Compound	Symmetry	Case	Functional	Remark	Result
gas-phase ligand exchange between InF₃ and SiH(CH₃)₃ to form InHF₂ and SiF(CH₃)₃	-	-	transition-state theory with Eckart tunneling on PW6B95-D3(BJ)//ωB97X-D3(BJ)	not checked against measurements; overstated, as the saddle lies below the reactants	log10 of the rate constant in cm³ molecule⁻¹ s⁻¹ (100 °C, high-pressure limit) -10.6; log10 of the rate constant in cm³ molecule⁻¹ s⁻¹ (200 °C, high-pressure limit) -11.4; log10 of the rate constant in cm³ molecule⁻¹ s⁻¹ (300 °C, high-pressure limit) -11.9; log10 of the rate constant in cm³ molecule⁻¹ s⁻¹ (400 °C, high-pressure limit) -12.2
amorphous indium gallium zinc oxide with an atomic ratio of In:Ga:Zn = 4:2:3	-	O atom (bonded to 3 In and 1 Ga; 3.36 Å from the defect) at an O vacancy holding one H (charge -1; as H on metal; the missing O was bonded to 2 In and 2 Zn; nearest metals In at 1.7 Å, In at 2.1 Å, Zn at 2.3 Å, Zn at 2.3 Å and In at 3.2 Å)	DFT (r2SCAN)	not checked against measurements; a learned potential made the glass; metals trap two of the electrons, and in HSE06 such forms are almost never as stable as charge +1; without the cell's charged background, about 0.2 eV higher per unit of positive charge; with the core hole its sign may differ	initial-state O 1s binding-energy shift (relative to its element's mean in the defect-free film) 0.16 eV; initial-state O 1s binding-energy shift (relative to the same atom without the defect) -0.20 eV
half a monolayer of O in threefold-hollow sites on Mo(110), 2×1	-	band of the antisymmetric Mo-O stretch of O bonded to three Mo (the higher in wavenumber of 2 such; 8 modes per cell), A_cell = 1.1 nm²	DFT (PBEsol)	not checked against measurements	infrared intensity (per cell, field normal to the surface) 0.8 km/mol
amorphous In-Ga oxide (In:Ga = 1:1)	-	O atom (bonded to 3 Ga; 3.26 Å from the defect) at an O vacancy (charge 0; the missing O was bonded to 3 Ga; nearest metals Ga at 1.4 Å, Ga at 1.9 Å, Ga at 2.3 Å, In at 3.4 Å and Ga at 3.7 Å)	DFT (r2SCAN)	such values missed their lab check; a learned potential made the glass	quadrupole coupling C_Q of ¹⁷O 4.02 MHz; field-gradient asymmetry η 0.56
one F atom on free-standing monolayer 1H-MoS2 with two S vacancies, one in each face and as close as they can be	-	-	transition-state theory on RPBE-D3(0) on r2SCAN+rVV10 geometries	not checked against measurements; bonds of the sheet break open; only between two bound sites, not for getting free; leaving the opening costs more; rough, by a factor of ten or more; no tunnelling	log10 of the rate of crossing the barrier through the sheet in s⁻¹ (from where it lands, 25 °C) -26.7; log10 of the rate of crossing the barrier through the sheet in s⁻¹ (from where it lands, 400 °C) -4.7
gas-phase reaction Li(C5Me5) → Li + C5Me5	-	-	a collision-limit estimate on ωB97M(2)//PBE0-D3(BJ)	not checked against measurements	log10 of an upper bound on the high-pressure rate constant in s⁻¹ (200 °C) -16.6; log10 of an upper bound on the high-pressure rate constant in s⁻¹ (300 °C) -10.8; log10 of an upper bound on the high-pressure rate constant in s⁻¹ (400 °C) -6.6
Cl elimination from adsorbed SiH₂Cl₂ to adsorbed SiH₂Cl on Si-terminated RhSi(011) (MnP-type, lattice axes b < a < c) carrying 10.1 F/nm²	-	lateral cell area: 1.58 nm²	r2SCAN+rVV10//rev-vdW-DF2	the same calculation in rev-vdW-DF2 missed its lab check on clean surfaces' barriers; the surface itself rearranges; the layer rearranges into a lower form than its reference; the layer has a lower arrangement that the search missed; counts from the reactant's rearranged layer; the top may be too high, as its layer is in a higher form than the reactant's; may include a further rebuilding of the surface; only an estimate, as no saddle converged	activation barrier from the adsorbed reactant 0.27 eV
As on Si's site near the interface of SiO2 on Si(001) (model 3)	-	4-coordinated site (all O) in amorphous SiO₂, 1.6 Å away from interface 2	HISS	one site in one model; shallow levels aren't counted	stable charge with the Fermi level at the VBM of Si 1 e; stable charge with the Fermi level at the CBM of Si -1 e
W	Pm3̄n	Brᵢ diffusion	r2SCAN+rVV10 + harmonic transition-state theory on rescaled r2SCAN geometries and vibrations	not checked against measurements; the small cell strains the saddle, raising its energy; most of the impurity would be trapped at vacancies, so a measured diffusivity would be lower	log10 of the diffusivity in m²/s (100 °C) -16.7; log10 of the diffusivity in m²/s (400 °C) -12.0; log10 of the diffusivity in m²/s (800 °C) -9.8; activation energy of diffusion (Arrhenius slope at 400 °C) 0.78 eV; log10 of the diffusion prefactor D0 in m²/s (400 °C) -6.2
one adsorbed Cr atom on the bare (100) surface of MgO	-	-	transition-state theory on r2SCAN+rVV10	this method missed its lab check on barriers	rate per path of hopping in the easiest direction (25 °C) 2.6e+08 s⁻¹; rate per path of hopping in the easiest direction (100 °C) 1.5e+09 s⁻¹; rate per path of hopping in the easiest direction (250 °C) 1.1e+10 s⁻¹; rate per path of hopping in the easiest direction (400 °C) 3.1e+10 s⁻¹
monoclinic P21/c Hf₀.₅Zr₀.₅O₂ co-doped with Ca (6.25%) and Ta (12.5%) on the cation sublattice	-	zero external stress, random alloy modelled by one Hf₁₃Zr₁₃Ta₄Ca₂O₆₄ SQS	r2SCAN+rVV10	-	mean static permittivity (at fixed strain) 19.2; lowest principal static permittivity (at fixed strain) 15.5; middle principal static permittivity (at fixed strain) 20.1; highest principal static permittivity (at fixed strain) 21.9
asymmetric high-angle Σ27 GB in fcc Ir (35.4°) with (1 4̄ 1) and (1̄1 4̄ 5) terminating planes and interstitial O	-	123 sites prescreened with a machine-learned potential, this one at rank 1 from the most stable, 1.06 solute atoms per square nanometre	r2SCAN + Landauer transport	this method missed its lab check on pure metals' clean boundaries	specific resistance added to the clean boundary's 0.035 fΩ m²; specific resistance 0.657 fΩ m²; mean electron reflection probability (incident from the (1 -4 1) grain) 57.6 %; mean electron reflection probability (incident from the (-11 -4 5) grain) 56.8 %; Landauer conductance per area 0.8710 ×10¹⁵ S/m²